Formula, Symmetry, Theory, Electronic permittivity by r2SCAN
ordered Mg₀.₂Hg₀.₄Cd₀.₄Te, I4̄m2, r2SCAN, 8.81
Pb₂SrO₃, Pnma, r2SCAN, 4.94
AlHg₂CuTe₄, Pmn2₁, r2SCAN, 10.87
Ga₃Sr₃N₅, P1̄, r2SCAN, 5.64
InSbSe, Pm, r2SCAN, 8.32
ordered CdSiAs₀.₅P₁.₅, C2, r2SCAN, 10.01
CaSn2O3, Pnma, r2SCAN, 6.12
BaCu2GeSe4, P3121, r2SCAN, 8.69
HgAg₂O₂, P4₃2₁2, r2SCAN, 7.29
Cd4BeS5, I-4, r2SCAN, 5.45
TlNaO₂, R3̄m, r2SCAN, 4.68
Cd₂GeAs₄, Pnma, r2SCAN, 13.88
RbSbSe₂, P1̄, r2SCAN, 5.81
ordered AgIn₀.₅Ga₀.₅O₂, P3̄m1, r2SCAN, 5.35
CaSnO3, R-3, r2SCAN, 3.58
ScY₂N₃, P3̄m1, r2SCAN, 9.93
ordered Ge₀.₅Si₀.₅O₂, I4̄, r2SCAN, 2.37
Ag2MgSiS4, Pc, r2SCAN, 5.17
ordered Mg₀.₄Cd₀.₆Se, Cmc2₁, r2SCAN, 5.33
ordered MgTe₀.₇₅S₀.₂₅, Pmm2, r2SCAN, 4.78
CdKAs, P4/nmm, r2SCAN, 8.46
ordered BeSe₀.₅S₀.₅, P4̄m2, r2SCAN, 5.27
Ti₂In₂O₇, Fd3̄m, r2SCAN, 6.13
In₂MgGeN₄, Pc, r2SCAN, 5.93